{"compound": "initially bare α-Al2O3(0001), then modified (added HCl: 0.7 per nm²)", "system": "recoil ejection of Cl from the surface, 1.37 nm² slab at 0 K, outermost Cl with 1 bond to substrate Al, launched at 6.718 eV along the outward normal, single run", "method": "r2SCAN molecular dynamics", "greatest force pulling the Cl back [eV/Å]": 2.68, "rise of the Cl at the greatest force [Å]": 0.68, "angle of its flight from the normal (as the Cl comes clear) [degrees]": 2, "kinetic energy of its lateral motion (as the Cl comes clear) [eV]": 0.00, "kinetic energy of the slab (as the Cl comes clear) [eV]": 0.25, "largest displacement in the slab (as the Cl comes clear) [Å]": 0.41}
{"compound": "initially bare Cu(100), then modified (added Cl: 7.9 per nm²)", "system": "recoil ejection of Cl from the surface, kick along the outward normal to the Cl atom, which has 4 Cl-Cu bonds to the surface and is outermost, 1.01 nm² cell at 0 K, one trajectory after a recoil of 3.582 eV", "method": "r2SCAN molecular dynamics", "greatest force pulling the Cl back [eV/Å]": 1.67, "rise of the Cl at the greatest force [Å]": 0.67, "angle of its flight from the normal (as the Cl comes clear) [degrees]": 0, "kinetic energy of its lateral motion (as the Cl comes clear) [eV]": 0.00, "kinetic energy of the slab (as the Cl comes clear) [eV]": 0.13, "largest displacement in the slab (as the Cl comes clear) [Å]": 0.15}